First-principles data

HBr adsorbed on bare RuO2(110) (coverage 0.85 per nm², reacted: split into Br (on Ru) and H (on O), 1 Br-H bond opened) was studied in vdW-DF2, where its closest bonding distance of adsorbate Br to surface Ru equals 2.55 angstrom.
An O atom (bonded to 1 In and 2 Ga; 2.63 Å from the defect) at interstitial H (charge -1; as H on metal; nearest metals Zn at 1.6 Å, In at 1.9 Å, Ga at 2.5 Å, Ga at 3.0 Å and Ga at 3.4 Å) in amorphous In-Ga-Zn oxide (In:Ga:Zn = 1:1:2) was studied in LAK on r²SCAN geometries (remark: such values missed their lab check; a learned potential made the glass; usually not the lowest form at this charge; includes a lasting rearrangement of the glass), where its ¹⁷O quadrupole coupling constant (C_Q) equals 5.78 MHz.
An O atom (in C4CoO4; bonded to C, and to Si of the surface) of reacted Co2(CO)8 (split into 2 × C4CoO4 (on Co and Si)) on pristine CoSi₂(111) terminated by a complete Si–Co–Si triple layer (at a coverage of 0.91/nm²) was studied in PBEsol ΔSCF on r²SCAN+rVV10 geometries (remark: not checked against measurements; other products may be lower), where its ΔEB(O 1s) + Φ(adsorbate-free surface), relative to the average over 6 O bonded to C in gaseous Co₂(CO)₈ equals -2.58 eV.
a single Pt adatom at a B step (with a triangular microfacet) of Ir(111) was studied in transition-state theory on r²SCAN+rVV10 (remark: this method missed its lab check on barriers; the program warned about an electronic state), where its k_edge per path for hopping along the step foot (T = 25 °C) equals 0.00059 s⁻¹, its k_edge per path for hopping along the step foot (T = 100 °C) equals 0.73 s⁻¹, its k_edge per path for hopping along the step foot (T = 250 °C) equals 2400 s⁻¹ and its k_edge per path for hopping along the step foot (T = 400 °C) equals 220000 s⁻¹.
Within HSE06 on r²SCAN geometries, a Zn atom (bonded to 5 O at 1.90 to 2.38 Å) in amorphous oxide with a metal composition of In:Ga:Zn = 1:3:2 (non-defective cell, melt-quench realization 6) (remark: such values missed their lab check; a learned potential made the glass) is found to have a QCC C_Q for Zn-67 of -26.6 MHz.
A V atom (in C3H8O3V; bonded to 3 O, and to O of the surface) of the adsorbed product of the step O-VO(OiPr)2* + H2O → O-VO(OH)(OiPr)* + iPrOH (earlier: VO(OiPr)3 binds at O-H and loses OiPr as iPrOH) on low-cristobalite SiO₂ (101) facet terminated by single silanols at 4.9/nm² (at a coverage of 0.61/nm²) was studied in HSE06 ΔSCF on r²SCAN+rVV10 geometries (remark: not checked against measurements; the product may have lower forms; less sure, as electrons probably drifted into a level that the hole pulls down; less sure for a transition metal in a compound), where its core-level V 2p3/2 binding-energy shift (relative to V bonded to 4 O in gaseous VO(OiPr)3) equals 0.88 eV.
the reaction CH3CH(CH3)NC(CH3)N* → CH3C(CH3)NC(CH3)N* + H* on Al/Ni-terminated NiAl(110) precovered with 12.8 Al per nm² (0.94 nm² cell) was studied in harmonic transition-state theory on optB88-vdW//rev-vdW-DF2 (remark: the same calculation in rev-vdW-DF2 missed its lab check on clean surfaces' barriers; the surface itself rearranges), where its log10 k_fwd (s⁻¹) at 200 °C equals -2.1, its log10 k_fwd (s⁻¹) at 300 °C equals 0.5, its log10 k_fwd (s⁻¹) at 400 °C equals 2.3 and its log10 of the site-normalized backward rate constant in s⁻¹ at unit coverages, 300 °C equals 9.4.
Within HSE06, an O vacancy with added F near the interface of nitrided SiO2 on the polar faces of 4H-SiC (0.9 Å into the amorphous SiO2 from interface 1, the Si face, (0001), of 4H-SiC against nitrided SiO2) (remark: one site in one model; this method missed its lab check) is found to have an ε(+1/0) − E_VBM, 4H-SiC of 2.34 eV and an ε(0/-1) − E_VBM, 4H-SiC of 2.75 eV.
A Ga atom (bonded to 4 O; to 5 O without the defect; 2.19 Å from the defect) at an O vacancy (charge +2; the missing O was bonded to 1 In and 2 Ga; nearest metals In at 2.1 Å, Ga at 2.2 Å, Ga at 2.4 Å, Ga at 3.0 Å and Ga at 3.7 Å) in indium gallium oxide (amorphous, 1 In per 2 Ga) was studied in r2SCAN (remark: such values missed their lab check; a learned potential made the glass; includes a lasting rearrangement of the glass), where its C_Q(⁷¹Ga) equals 25.8 MHz and its ηQ equals 0.42.
Within TASK, an O vacancy near the interface of HfO2 on Ga-terminated GaAs(001) (4.4 Å into the amorphous HfO2 from interface 2, the lower cation-terminated (001) face of GaAs against HfO2, at a site bonded to 3 Hf) (remark: one site in one model; a lower structure may be missing; the same calculation in HSE06 missed its lab check) is found to have a disproportionation energy U_eff for 2 D^q → D^(q+1) + D^(q−1), q = +1 of 0.56 eV.
Within r²SCAN with a full core hole, an O atom (neighbours Zn at 1.97 Å (which has 4 O), Zn at 2.00 Å (5 O), Ga at 2.06 Å (5 O), In at 2.25 Å (5 O)) in amorphous In-Ga-Zn oxide (In:Ga:Zn = 1:4:1) (defect-free, quenched sample 6, rearranged to a lower form, 1 eV broadening, energy scale calibrated to ZnO's measured peak) (remark: not checked against measurements; a learned potential made the glass) is found to have an O K-edge XANES peak height (absolute cross section, peak 1 of 2) of 1.26 Mb and a σ_peak (O K-edge, 2nd of 2 peaks) of 0.76 Mb.
Within PW6B95-D3(BJ)//ωB97X-D3(BJ), the homogeneous gas-phase protolytic reaction between TaF₄I and HI producing TaF₃I₂ and HF (remark: the same calculation in ωB97M-V missed its lab check on activation energies; the saddle lies below the separated products) is found to have a H(TS) − H(separated reactants) at 298 K on the singlet (S = 0) surface of 33.6 kJ mol⁻¹.